Formula & Symmetry & Method & Remark & Result \\
\hline
V2OF7 & Cm & r2SCAN+U+rVV10 & - & hole effective mass perpendicular to the bc plane 4.8 mₑ \\
Au4In3Sn2Sb & #156 & r²SCAN & - & C11 96.4 GPa; C12 75.0 GPa; C13 58.8 GPa; C33 123 GPa; C44 16.4 GPa; C14 1.4 GPa \\
La4Ni2C5 & Pmm2 & r²SCAN & - & free-carrier plasma frequency 2.11 eV; RMS Fermi velocity 2.56 ×10⁵ m/s; electrical resistivity times electron MFP 29.9 ×10⁻¹⁶ Ω m²; smallest principal plasma frequency 1.67 eV; plasma frequency along the direction where it is highest 2.60 eV; resistivity × MFP along the best axis 19.7 ×10⁻¹⁶ Ω m² \\
AcScPd2Ga2 & #164 & r²SCAN & - & ε′(633 nm) -2.3; Im(ε) at 633 nm 10 \\
TaON & I41md & r2SCAN shifted to the HSE06 gap & - & static refractive index n(0) 2.49; electronic dielectric constant 6.19; refractive index at 589 nm 2.62; static electronic birefringence 0.012; birefringence (λ = 589 nm) 0.027; Vd 14 \\
Ta5V5Ga6 & #6 & r²SCAN & - & per-atom electron population of the occupied Ta(5d) states 4.0; normalized first moment of the occupied Ta 5d projected density of states about EF -2.10 eV; per-atom electron population of the occupied V(3d) states 3.9; normalized first moment of the occupied V 3d projected density of states about EF -1.52 eV; per-atom electron population of the occupied Ga(4s) states 1.1; normalized first moment of the occupied Ga 4s projected density of states about EF -7.12 eV \\
Ca2Au4Ga3Sn & #115 & r²SCAN & - & Vzz(Ca) 0.80 ×10²¹ V/m²; electric field gradient asymmetry η at the calcium nucleus 0.27; size of the Ca NMR quadrupolar coupling CQ 0.789 MHz; Ca NQR frequency ν_NQR (highest line) 0.168 MHz; Vzz(Sn) -9.65 ×10²¹ V/m²; electric field gradient asymmetry η at the tin nucleus 0.00 \\
MgTiCu4Al2 & P4/mmm & r²SCAN & - & wavelength of the dip in R(λ) 510 nm; R_min at the reflectivity dip 48 % \\
Hf5ZrIn6 & #71 & r²SCAN & - & Fermi-level DOS projected onto Hf 5d orbitals (per eV per Hf atom) 0.89; Fermi-level DOS projected onto Zr 4d orbitals (per eV per Zr atom) 0.92; Fermi-level DOS projected onto In 5s orbitals (per eV per In atom) 0.023; Fermi-level DOS projected onto In 5p orbitals (per eV per In atom) 0.18 \\
LaCo2B6 & #71 & r²SCAN & - & C11 416 GPa; C12 163 GPa; C13 72.8 GPa; C22 368 GPa; C23 143 GPa; C33 524 GPa \\
ScAgZn & #194 & r²SCAN & - & free-carrier plasma frequency 4.46 eV; RMS Fermi velocity 5.23 ×10⁵ m/s; electrical resistivity times electron MFP 13.9 ×10⁻¹⁶ Ω m²; smallest principal plasma frequency 3.99 eV; plasma frequency along the direction where it is highest 5.26 eV; resistivity × MFP along the best axis 10.2 ×10⁻¹⁶ Ω m² \\
Ta4NbV & #12 & r²SCAN & - & Fermi-level DOS projected onto Ta 5d orbitals (per eV per Ta atom) 0.89; Fermi-level DOS projected onto Nb 4d orbitals (per eV per Nb atom) 0.92; Fermi-level DOS projected onto V 3d orbitals (per eV per V atom) 1.02 \\
SrLa5Zn6 & #65 & r²SCAN & - & N(EF) 0.91 per eV per atom \\
LaIrCuGe2 & #119 & r²SCAN & metallic, and in good metals electrons carry most of the heat & ratio of bulk to shear moduli (K/G) 2.87; longitudinal speed of sound 4.19 km s⁻¹; vt 2.04 km s⁻¹; average sound velocity 2.30 km s⁻¹; Debye temperature θD 258 K; amorphous limit of the lattice thermal conductivity 0.66 W/(m·K) \\
CaYPdAg & F-43m & r²SCAN & - & shear modulus 26.2 GPa; tensile modulus 69.7 GPa; Poisson's coefficient ν 0.33; crystallographic density Dx 6.31 g/cc; incompressibility K 68.2 GPa; universal anisotropy index A^U 0.00 \\
C2H10ClFeN6O3S2 & #2 & r2SCAN+rVV10 & - & average Bader charge of Cl -0.76 e \\
Co2Ni4Cu & #166 & r²SCAN & - & mean atoms-in-molecules (AIM) basin volume for Co 10.4 Å³; mean atoms-in-molecules (AIM) basin volume for Ni 10.8 Å³; mean atoms-in-molecules (AIM) basin volume for Cu 10.9 Å³ \\
LaYMo2C3 & Cm & r²SCAN & - & mean atoms-in-molecules (AIM) basin volume for La 20.7 Å³; mean atoms-in-molecules (AIM) basin volume for Y 15.5 Å³; mean atoms-in-molecules (AIM) basin volume for Mo 16.3 Å³; mean atoms-in-molecules (AIM) basin volume for C 14.2 Å³ \\
lanthanum ditelluride (LaTe2) & #28 & r2SCAN+rVV10 & - & wavelength of the dip in R(λ) 550 nm; R_min at the reflectivity dip 31 % \\
Ba3Ni4Ga2 & #12 & r²SCAN & - & cell volume per atom 23.4 Å^3/atom \\
InNbS2 & #187 & r²SCAN & - & reflectivity at 450 nm 51 %; reflectivity at 550 nm 42 %; reflectivity at 633 nm 37 %; reflectivity at 650 nm 38 % \\
C9H9CuNO2S & #2 & r2SCAN+rVV10 & - & mean atoms-in-molecules (AIM) basin volume for N 11.3 Å³; mean atoms-in-molecules (AIM) basin volume for H 6.4 Å³; mean atoms-in-molecules (AIM) basin volume for Cu 11.2 Å³; mean atoms-in-molecules (AIM) basin volume for C 9.8 Å³; mean atoms-in-molecules (AIM) basin volume for O 12.4 Å³; mean atoms-in-molecules (AIM) basin volume for S 25.5 Å³ \\
LaMgRh4 & F-43m & r²SCAN & - & mean atoms-in-molecules (AIM) basin volume for La 19.6 Å³; mean atoms-in-molecules (AIM) basin volume for Mg 6.5 Å³; mean atoms-in-molecules (AIM) basin volume for Rh 19.8 Å³ \\
AuCu3-type YSn3 & Pm-3m & r²SCAN & - & ε′(633 nm) -18; Im(ε) at 633 nm 24 \\